r2SCAN predicts that Al2 Ca1 Cu3 (Cmcm) has an electron occupation of the 3d subshell per copper atom of 9.8, a band center ε_3d − E_F of occupied Cu states of -3.40 eV, an electron occupation of the 3p subshell per aluminum atom of 2.9 and a band center ε_3p − E_F of occupied Al states of -3.21 eV.

r²SCAN+U predicts that Br9 Ce2 Na4 (P-3c1) has an electron occupation of the 5d subshell per cerium atom of 1.5, an electron occupation of the 4f subshell per cerium atom of 1.4, a centroid of the occupied Ce 4f PDOS (E_VBM = 0) of -0.92 eV, an electron occupation of the 4p subshell per bromine atom of 5.5 and a centroid of the occupied Br 4p PDOS (E_VBM = 0) of -4.64 eV.

r2SCAN predicts that Cu3 Mn1 S4 (P-43m) has an electron occupation of the 3d subshell per copper atom of 9.6, a centroid of the occupied Cu 3d PDOS (E_VBM = 0) of -2.68 eV, an electron occupation of the 3d subshell per manganese atom of 5.6, a centroid of the occupied Mn 3d PDOS (E_VBM = 0) of -3.25 eV, an electron occupation of the 3p subshell per sulfur atom of 4.7 and a centroid of the occupied S 3p PDOS (E_VBM = 0) of -4.03 eV.

r2SCAN gives Al1 Cr2 Fe1 (F-43m) an electron occupation of the 3d subshell per chromium atom of 5.1, a centroid of the occupied Cr 3d PDOS (E_VBM = 0) of -2.39 eV, an electron occupation of the 3d subshell per iron atom of 6.9, a centroid of the occupied Fe 3d PDOS (E_VBM = 0) of -2.18 eV, an electron occupation of the 3p subshell per aluminum atom of 2.6 and a centroid of the occupied Al 3p PDOS (E_VBM = 0) of -3.40 eV.

r²SCAN+rVV10 predicts that Ce3 Pu1 Rb4 Se8 (R-3m) has an electron occupation of the 5f subshell per plutonium atom of 5.3, a centroid of the occupied Pu 5f PDOS (E_VBM = 0) of -1.12 eV, an electron occupation of the 4p subshell per selenium atom of 4.8 and a centroid of the occupied Se 4p PDOS (E_VBM = 0) of -2.65 eV.

r2SCAN gives Be2 O6 Pa1 Rb3 (P-3m1) an electron occupation of the 4p subshell per rubidium atom of 5.9, a centroid of the occupied Rb 4p PDOS (E_VBM = 0) of -9.87 eV, an electron occupation of the 6d subshell per protactinium atom of 1.7, a centroid of the occupied Pa 6d PDOS (E_VBM = 0) of -2.82 eV, an electron occupation of the 5f subshell per protactinium atom of 1.5 and a centroid of the occupied Pa 5f PDOS (E_VBM = 0) of -1.67 eV.

r²SCAN+U gives Fe2 Mn3 O24 P6 Sn1 (P1) an electron occupation of the 3d subshell per manganese atom of 4.8, a centroid of the occupied Mn 3d PDOS (E_VBM = 0) of -4.40 eV, an electron occupation of the 3d subshell per iron atom of 6.1, a centroid of the occupied Fe 3d PDOS (E_VBM = 0) of -3.29 eV, an electron occupation of the 5s subshell per tin atom of 0.6 and a centroid of the occupied Sn 5s PDOS (E_VBM = 0) of -9.55 eV.

r2SCAN predicts that As2 Au1 Pd8 (C2/m) has an electron occupation of the 4p subshell per arsenic atom of 3.3 and a band center ε_4p − E_F of occupied As states of -5.22 eV.

r²SCAN+rVV10 predicts that C6H4N2O6 (P21/c) has an electron occupation of the 2p subshell per carbon atom of 2.5, a centroid of the occupied C 2p PDOS (E_VBM = 0) of -5.01 eV, an electron occupation of the 1s subshell per hydrogen atom of 0.5, a centroid of the occupied H 1s PDOS (E_VBM = 0) of -6.56 eV, an electron occupation of the 2p subshell per oxygen atom of 4.4 and a centroid of the occupied O 2p PDOS (E_VBM = 0) of -3.87 eV.

r²SCAN+rVV10 predicts that Ba3Ir (P63/mcm) has an electron occupation of the 5p subshell per barium atom of 6.0, a band center ε_5p − E_F of occupied Ba states of -13.97 eV, an electron occupation of the 5d subshell per iridium atom of 8.8 and a band center ε_5d − E_F of occupied Ir states of -1.82 eV.

r²SCAN+rVV10 predicts that Br6 In5 Rb1 (C2/m) has an electron occupation of the 4p subshell per rubidium atom of 6.0, a centroid of the occupied Rb 4p PDOS (E_VBM = 0) of -10.99 eV, an electron occupation of the 5s subshell per indium atom of 1.9, a centroid of the occupied In 5s PDOS (E_VBM = 0) of -3.03 eV, an electron occupation of the 5p subshell per indium atom of 0.8 and an electron occupation of the 4p subshell per bromine atom of 5.4.

r2SCAN gives Ba3 In4 Pt4 (Immm) an electron occupation of the 5p subshell per barium atom of 5.9, a band center ε_5p − E_F of occupied Ba states of -13.48 eV, an electron occupation of the 5d subshell per platinum atom of 9.3, a band center ε_5d − E_F of occupied Pt states of -2.79 eV, an electron occupation of the 5s subshell per indium atom of 1.3 and a band center ε_5s − E_F of occupied In states of -5.53 eV.

r²SCAN+U predicts that Ba1 Cl1 Co1 O2 (Cmcm) has an electron occupation of the 5p subshell per barium atom of 5.9, a centroid of the occupied Ba 5p PDOS (E_VBM = 0) of -10.82 eV, an electron occupation of the 3d subshell per cobalt atom of 7.0, a centroid of the occupied Co 3d PDOS (E_VBM = 0) of -3.32 eV, an electron occupation of the 2p subshell per oxygen atom of 5.1 and a centroid of the occupied O 2p PDOS (E_VBM = 0) of -2.51 eV.

r2SCAN predicts that As2 Ni7 Zn1 (I4/mmm) has an electron occupation of the 4p subshell per arsenic atom of 3.9 and a band center ε_4p − E_F of occupied As states of -5.22 eV.

r2SCAN predicts that Y3Ni3Zn (Cmcm) has an electron occupation of the 4d subshell per yttrium atom of 2.3, a band center ε_4d − E_F of occupied Y states of -2.10 eV, an electron occupation of the 3d subshell per nickel atom of 8.9, a band center ε_3d − E_F of occupied Ni states of -2.01 eV, an electron occupation of the 3d subshell per zinc atom of 9.9 and a band center ε_3d − E_F of occupied Zn states of -7.32 eV.

r2SCAN predicts that Ca6MgZn2 (Immm) has an electron occupation of the 3d subshell per zinc atom of 10 and a band center ε_3d − E_F of occupied Zn states of -7.28 eV.

r²SCAN+rVV10 predicts that C14H9IN4O2 (P2_1) has an electron occupation of the 2p subshell per nitrogen atom of 2.8, a centroid of the occupied N 2p PDOS (E_VBM = 0) of -5.66 eV, an electron occupation of the 5p subshell per iodine atom of 4.9 and a centroid of the occupied I 5p PDOS (E_VBM = 0) of -1.58 eV.

r²SCAN+U predicts that In2 Ni1 O6 Ti1 (R3) has an electron occupation of the 3d subshell per nickel atom of 8.2, a centroid of the occupied Ni 3d PDOS (E_VBM = 0) of -2.36 eV, an electron occupation of the 5s subshell per indium atom of 0.5, a centroid of the occupied In 5s PDOS (E_VBM = 0) of -5.05 eV, an electron occupation of the 5p subshell per indium atom of 0.7 and a centroid of the occupied In 5p PDOS (E_VBM = 0) of -3.51 eV.

r2SCAN predicts that Fe2 Mn1 Rh9 (P4/mmm) has an electron occupation of the 3d subshell per manganese atom of 5.5, a band center ε_3d − E_F of occupied Mn states of -2.91 eV, an electron occupation of the 3d subshell per iron atom of 6.4, a band center ε_3d − E_F of occupied Fe states of -3.56 eV, an electron occupation of the 4d subshell per rhodium atom of 8.3 and a band center ε_4d − E_F of occupied Rh states of -2.83 eV.

r²SCAN+U predicts that Mn1 O10 P2 V2 (P2_1/c) has an electron occupation of the 2p subshell per oxygen atom of 5.0 and a centroid of the occupied O 2p PDOS (E_VBM = 0) of -4.16 eV.

r²SCAN+rVV10 predicts that C15H18NOP (P2_1) has an electron occupation of the 2p subshell per oxygen atom of 4.2, a centroid of the occupied O 2p PDOS (E_VBM = 0) of -4.92 eV, an electron occupation of the 2p subshell per nitrogen atom of 3.8 and a centroid of the occupied N 2p PDOS (E_VBM = 0) of -5.66 eV.

r2SCAN predicts that Ag2 Au9 Pt1 (P4/mmm) has an electron occupation of the 5d subshell per platinum atom of 9.3, a band center ε_5d − E_F of occupied Pt states of -2.36 eV, an electron occupation of the 4d subshell per silver atom of 9.9, a band center ε_4d − E_F of occupied Ag states of -4.55 eV, an electron occupation of the 5d subshell per gold atom of 9.8 and a band center ε_5d − E_F of occupied Au states of -4.22 eV.

r²SCAN+rVV10 predicts that C18H36La2O18S6 (P-1) has an electron occupation of the 5d subshell per lanthanum atom of 1.1, a centroid of the occupied La 5d PDOS (E_VBM = 0) of -4.72 eV, an electron occupation of the 4f subshell per lanthanum atom of 0.2, a centroid of the occupied La 4f PDOS (E_VBM = 0) of -3.44 eV, an electron occupation of the 1s subshell per hydrogen atom of 0.6 and a centroid of the occupied H 1s PDOS (E_VBM = 0) of -6.30 eV.

r2SCAN predicts that lithium rubidium sulfate (P2_1/c) has an electron occupation of the 4p subshell per rubidium atom of 6.0, a centroid of the occupied Rb 4p PDOS (E_VBM = 0) of -8.34 eV, an electron occupation of the 3p subshell per sulfur atom of 1.2, a centroid of the occupied S 3p PDOS (E_VBM = 0) of -5.79 eV, an electron occupation of the 2p subshell per oxygen atom of 5.0 and a centroid of the occupied O 2p PDOS (E_VBM = 0) of -2.46 eV.

r2SCAN predicts that Ag1 Ca4 Pd2 Pt1 (R-3m) has an electron occupation of the 4d subshell per palladium atom of 9.7, a band center ε_4d − E_F of occupied Pd states of -2.68 eV, an electron occupation of the 5d subshell per platinum atom of 9.5, a band center ε_5d − E_F of occupied Pt states of -2.89 eV, an electron occupation of the 4d subshell per silver atom of 9.9 and a band center ε_4d − E_F of occupied Ag states of -5.13 eV.

r²SCAN+rVV10 gives C28H18N6O10Zn2 (P-1) an electron occupation of the 3d subshell per zinc atom of 9.9, a centroid of the occupied Zn 3d PDOS (E_VBM = 0) of -4.97 eV, an electron occupation of the 2p subshell per carbon atom of 2.6, a centroid of the occupied C 2p PDOS (E_VBM = 0) of -5.30 eV, an electron occupation of the 2p subshell per oxygen atom of 4.7 and a centroid of the occupied O 2p PDOS (E_VBM = 0) of -3.82 eV.

r2SCAN gives Ba2 O6 Ti1 Y1 (Fm-3m) an electron occupation of the 5p subshell per barium atom of 5.9, a band center ε_5p − E_F of occupied Ba states of -10.63 eV, an electron occupation of the 4d subshell per yttrium atom of 1.3, a band center ε_4d − E_F of occupied Y states of -2.23 eV, an electron occupation of the 3d subshell per titanium atom of 1.9 and a band center ε_3d − E_F of occupied Ti states of -2.66 eV.

r2SCAN gives In1 Ni2 Sc6 (Immm) an electron occupation of the 5p subshell per indium atom of 3.0 and a band center ε_5p − E_F of occupied In states of -1.97 eV.

r2SCAN predicts that Pt8AuB5 (C2/m) has an electron occupation of the 5d subshell per platinum atom of 8.8, a band center ε_5d − E_F of occupied Pt states of -4.34 eV, an electron occupation of the 5d subshell per gold atom of 9.7, a band center ε_5d − E_F of occupied Au states of -4.07 eV, an electron occupation of the 2p subshell per boron atom of 2.5 and a band center ε_2p − E_F of occupied B states of -5.83 eV.

r2SCAN predicts that Ba1 Ca1 Nb4 O12 (P4/mmm) has an electron occupation of the 5p subshell per barium atom of 5.9, a centroid of the occupied Ba 5p PDOS (E_VBM = 0) of -10.45 eV, an electron occupation of the 4d subshell per niobium atom of 2.5, a centroid of the occupied Nb 4d PDOS (E_VBM = 0) of -3.81 eV, an electron occupation of the 2p subshell per oxygen atom of 4.9 and a centroid of the occupied O 2p PDOS (E_VBM = 0) of -2.36 eV.

r²SCAN+rVV10 predicts that Mn2 Rb3 S4 (C2/c) has an electron occupation of the 4p subshell per rubidium atom of 6.0, a band center ε_4p − E_F of occupied Rb states of -10.85 eV, an electron occupation of the 3d subshell per manganese atom of 5.3, a band center ε_3d − E_F of occupied Mn states of -2.67 eV, an electron occupation of the 3p subshell per sulfur atom of 5.1 and a band center ε_3p − E_F of occupied S states of -2.31 eV.

r2SCAN gives Fe2 Ir1 (Cmcm) an electron occupation of the 3d subshell per iron atom of 6.6, a band center ε_3d − E_F of occupied Fe states of -3.17 eV, an electron occupation of the 5d subshell per iridium atom of 8.1 and a band center ε_5d − E_F of occupied Ir states of -3.36 eV.